First-principles data

AgAlO2 in Pna21, Be on Al's site
functional: r2SCAN with HSE06 band edges
remark: further charges may be stable
acceptor level (0/-) above E_v: 1.32 eV
acceptor level (0/-) below E_c: 1.06 eV

(100)-oriented C10H13O11Pr surface in #2, outermost layer H (out of CH2O2), subsurface H (out of 3 H), 2 O, half a layer of O, 2 H (out of 3 H), H, CHO2 (out of CH2O2) and O, from the bulk band edges
functional: r2SCAN+rVV10
remark: 4f levels left out
E_vac − E_CBM: 3.52 eV

Sr2CaTi3O9 in #6, missing Ti atom (V_Ti), on the 2c site with fractional coordinates (0.5, 0.25, 0.01)
functional: r2SCAN with HSE06 band edges
remark: further charges may be stable
transition level (2+/0) above E_v: 1.07 eV
transition level (2+/0) below E_c: 2.64 eV
transition level (0/4-) above E_v: 1.36 eV
transition level (0/4-) below E_c: 2.34 eV

orthorhombic LaInO3 in Pnma, interstitial In
functional: DD-RSH-CAM
transition level (3+/+) above E_v: 3.74 eV
transition level (3+/+) below E_c: 1.54 eV